Simulation summary

h-BN (space group P63/mmc), Se on N's site by DD-RSH-CAM (remark: this method missed its lab check on levels) -> emission width at 300 K (hole capture at charge 0) 0.61 eV
Ga1 In1 O4 Zn1 (space group P2/m), Zn vacancy defect, Ga and Zn ordered in rows, charge -1, spin 1/2, about Cs symmetry, nucleus: O with 3 In at 2.20 to 2.21 Å, with the most spin by HSE06 (remark: this charge is never the stable one) -> net p spin on the atom (in its PAW sphere) 0.674 electrons
Mg1 O1, P substituting for O, total magnetic moment 0 μB for q = +3 and 1 μB for q = +2 by HISS (remark: it has rearranged away from the named sites; one charge is never the lowest (negative U); this method missed its lab check) -> transition level above valence band (+3/+2) 3.18 eV, transition level below conduction band (+3/+2) 4.63 eV
amorphous In-Ga-Zn oxide (In:Ga:Zn = 1:1:2), Zn atom (bonded to 4 O; 3.92 Å from the defect) at an O vacancy holding one H (charge +1; as H on metal; the missing O was bonded to 1 In, 1 Ga and 1 Zn; nearest metals Ga at 1.6 Å, In at 2.1 Å, Zn at 2.4 Å, Zn at 3.2 Å and Zn at 3.3 Å) by r2SCAN (remark: not checked against measurements; a learned potential made the glass; without the cell's charged background, about 0.2 eV higher per unit of positive charge; with the core hole its sign may differ) -> initial-state Zn 1s binding-energy shift (relative to its element's mean in the defect-free film) 0.02 eV, initial-state Zn 1s binding-energy shift (relative to the same atom without the defect) 0.06 eV